DFT results

Calculations on a (0 0 1)-oriented surface of VPbO3Cl (Pnma) (t_film = 3.6 Å) with r²SCAN yield an electron affinity of 4.83 eV.